crystal & symmetry & case & theory & remark & result \\
\hline
antiferrodistortive SrTiO₃ & - & Ru atom occupying a Ti lattice site (RuTi), overall spin moment 3 μB when the defect charge is +1, 2 μB when it is 0 & HISS & depends on the cell's size; may include a distortion of the host itself; such values missed their lab check & 0 K emission peak width (FWHM) for capture of a CBM electron by the +1 charge state 0.60 eV; FWHM at 0 K of the luminescence from hole capture by a centre of charge 0 0.58 eV \\
diamond cubic Si & Fd-3m & B on Si's site next to Te on Si's site, net spin 0 μB at charge +1 and 1 μB at charge 0 & HSE06 hybrid DFT & depends on the cell's size; such values missed their lab check & FWHM at 0 K of the luminescence from hole capture by a centre of charge 0 0.07 eV \\
α-quartz SiO₂ & - & O vacancy neighboring the O vacancy (VO–VO), net spin moment: 1 μB for charge +1, 0 μB for charge 0, metastable defect configuration for charge +1 & HISS & one charge is never the lowest (negative U); such values missed their lab check & 0 K emission peak width (FWHM) for capture of a CBM electron by the +1 charge state 0.88 eV \\
wurtzite BeO & - & B atom occupying a Be lattice site (BBe), overall spin moment 1 μB when the defect charge is 0, 0 μB when it is -1 & r2SCAN meta-GGA & one charge is never the lowest (negative U); such values missed their lab check & FWHM at 0 K of the luminescence from hole capture by a centre of charge -1 1.12 eV \\
4H-SiC & P6₃mc, No. 186 & Fe atom occupying a Si lattice site (FeSi), h configuration on the Si sublattice, M(q = -1) = 5 μ_B, M(q = -2) = 4 μ_B & DD-r2SCAN & such values missed their lab check & FWHM at 0 K of the luminescence from hole capture by a centre of charge -2 0.38 eV \\
monoclinic HfO₂ & - & W atom occupying a Hf lattice site neighboring interstitial H (W_{Hf}–Hᵢ), overall spin moment 0 μB when the defect charge is +3, 1 μB when it is +2 & HISS & the pair isn't bound at some charges; such values missed their lab check & 0 K emission peak width (FWHM) for capture of a CBM electron by the +3 charge state 0.58 eV \\
HfSiO4 & I41/amd & Y on Hf's site, net spin 1 μB at charge 0 and 0 μB at charge -1 & HSE06 hybrid DFT & depends on the cell's size; such values missed their lab check & 0 K emission peak width (FWHM) for capture of a CBM electron by the 0 charge state 0.66 eV \\
ordered Hf₀.₅Zr₀.₅O₂ & Pc, No. 7 & Rh atom occupying a Hf lattice site (RhHf), overall spin moment 2 μB when the defect charge is +1, 1 μB when it is 0 & HISS & such values missed their lab check & 0 K emission peak width (FWHM) for capture of a CBM electron by the +1 charge state 0.51 eV \\
Al1 N1 & - & Ca atom occupying an Al lattice site neighboring the Al vacancy (CaAl–VAl), overall spin moment 2 μB when the defect charge is +2, 1 μB when it is +1 & r2SCAN meta-GGA & the same atoms are lower as another defect; such values missed their lab check & 0 K emission peak width (FWHM) for capture of a CBM electron by the +2 charge state 0.46 eV \\
Ge & - & substitutional P atom neighboring a Ge vacancy (PGe–VGe), overall spin moment 0 μB when the defect charge is -1, 1 μB when it is -2 & DD-r2SCAN & the spin is unsure; depends on the cell's size; such values missed their lab check & 0 K emission peak width (FWHM) for capture of a CBM electron by the -1 charge state 0.06 eV; FWHM at 0 K of the luminescence from hole capture by a centre of charge -2 0.04 eV \\
β-Si3N4 & P63/m & Tc on Si's site, net spin 0 μB at charge -3 and 1 μB at charge -4, in a metastable form at charge -4 & DD-r2SCAN & one charge is never the lowest (negative U); an unsure charge correction; such values missed their lab check & FWHM at 0 K of the luminescence from hole capture by a centre of charge -4 0.52 eV \\
O1 Zn1 & - & As atom occupying an O lattice site (AsO), overall spin moment 1 μB when the defect charge is 0, 0 μB when it is -1 & HISS & such values missed their lab check & FWHM at 0 K of the luminescence from hole capture by a centre of charge -1 0.39 eV \\
α-Al2O3 & R-3c & N on O's site next to a vacancy of O, net spin 1 μB at charge +2 and 0 μB at charge +1, in a metastable form at charge +1 & HISS & such values missed their lab check & 0 K emission peak width (FWHM) for capture of a CBM electron by the +2 charge state 0.81 eV; FWHM at 0 K of the luminescence from hole capture by a centre of charge +1 0.81 eV \\
cubic C & Fd-3m, No. 227 & native C interstitial neighboring interstitial H (Cᵢ–Hᵢ), overall spin moment 0 μB when the defect charge is +1, 1 μB when it is 0 & r2SCAN meta-GGA & such values missed their lab check & 0 K emission peak width (FWHM) for capture of a CBM electron by the +1 charge state 0.24 eV; FWHM at 0 K of the luminescence from hole capture by a centre of charge 0 0.23 eV \\
cubic In₂O₃ & - & Sn atom occupying an In lattice site neighboring the O vacancy (SnIn–VO), on In bonded to 6 O at 2.19 Å on average, magnetization 1 μB per cell at charge +2 and 0 μB per cell at charge +1 & r2SCAN meta-GGA & one charge is never the lowest (negative U); the pair isn't bound at some charges; the host also self-traps holes; such values missed their lab check & FWHM at 0 K of the luminescence from hole capture by a centre of charge +1 0.39 eV \\
cubic Ca1 F2 & Fm-3m, No. 225 & interstitial H (Hᵢ), overall spin moment 1 μB when the defect charge is 0, 0 μB when it is -1 & r2SCAN meta-GGA & one charge is never the lowest (negative U); such values missed their lab check & 0 K emission peak width (FWHM) for capture of a CBM electron by the 0 charge state 0.70 eV; FWHM at 0 K of the luminescence from hole capture by a centre of charge -1 0.72 eV \\
Mg1 O1 & - & Os atom occupying a Mg lattice site (OsMg), overall spin moment 1 μB when the defect charge is +1, 0 μB when it is 0 & r2SCAN meta-GGA & such values missed their lab check & 0 K emission peak width (FWHM) for capture of a CBM electron by the +1 charge state 0.72 eV \\
cubic Y₂O₃ & - & vanadium atom occupying an Y lattice site, on Y bonded to 6 O at 2.28 Å on average, magnetization 0 μB per cell at charge +2 and 1 μB per cell at charge +1 & HSE06 hybrid DFT & the host also self-traps holes; such values missed their lab check & FWHM at 0 K of the luminescence from hole capture by a centre of charge +1 0.48 eV \\
As1 Ga1 & - & Be atom occupying a Ga lattice site neighboring the As vacancy (BeGa–VAs), overall spin moment 0 μB when the defect charge is +2, 1 μB when it is +1 & r2SCAN meta-GGA & one charge is never the lowest (negative U); such values missed their lab check & 0 K emission peak width (FWHM) for capture of a CBM electron by the +2 charge state 0.13 eV \\
β-Ga₂O₃ & C2/m, No. 12 & N atom occupying an O lattice site neighboring the O vacancy (NO–VO), at O sites with 3 Ga neighbors (average 1.91 Å) and 4 Ga neighbors (average 2.01 Å), spin moment 1 μB in the 0 charge state and 0 μB in the -1 charge state, with the -1 charge state in a metastable structure & DD-r2SCAN & one charge is never the lowest (negative U); the host also self-traps holes; such values missed their lab check & FWHM at 0 K of the luminescence from hole capture by a centre of charge -1 0.53 eV \\
zinc-blende ZnS & F-43m & interstitial H, net spin 1 μB at charge 0 and 0 μB at charge -1 & HISS & one charge is never the lowest (negative U); such values missed their lab check & 0 K emission peak width (FWHM) for capture of a CBM electron by the 0 charge state 0.27 eV; FWHM at 0 K of the luminescence from hole capture by a centre of charge -1 0.28 eV \\
2H-WSe₂ & - & interstitial H (Hᵢ), overall spin moment 0 μB when the defect charge is +1, 1 μB when it is 0 & HISS & such values missed their lab check & FWHM at 0 K of the luminescence from hole capture by a centre of charge 0 0.17 eV \\
zinc-blende Si₀.₅Ge₀.₅ & - & C atom occupying a Si lattice site neighboring interstitial H (C_{Si}–Hᵢ), alloy with ordered site occupancy, spin-only moment 0 μ_B at charge state +1, 1 μ_B at charge state 0 & HISS & the same atoms are lower as another defect; such values missed their lab check & 0 K emission peak width (FWHM) for capture of a CBM electron by the +1 charge state 0.09 eV \\
rutile TiO2 & P42/mnm & W on Ti's site, net spin 1 μB at charge +1 and 2 μB at charge 0 & DD-r2SCAN & depends on the cell's size; the host also self-traps holes; such values missed their lab check & FWHM at 0 K of the luminescence from hole capture by a centre of charge 0 0.54 eV \\
argutite (GeO₂) & - & Cr atom occupying a Ge lattice site (CrGe), overall spin moment 1 μB when the defect charge is +1, 2 μB when it is 0 & DD-r2SCAN & a lower electronic state was found; such values missed their lab check & 0 K emission peak width (FWHM) for capture of a CBM electron by the +1 charge state 0.60 eV \\
Ga1 P1 & - & Ir atom occupying a Ga lattice site (IrGa), overall spin moment 1 μB when the defect charge is +1, 0 μB when it is 0 & HSE06 hybrid DFT & the spin is unsure; such values missed their lab check & 0 K emission peak width (FWHM) for capture of a CBM electron by the +1 charge state 0.11 eV; FWHM at 0 K of the luminescence from hole capture by a centre of charge 0 0.15 eV \\
sinoite (Si₂N₂O) & - & N-on-O antisite defect (NO), overall spin moment 1 μB when the defect charge is 0, 0 μB when it is -1 & r2SCAN meta-GGA & such values missed their lab check & 0 K emission peak width (FWHM) for capture of a CBM electron by the 0 charge state 0.64 eV \\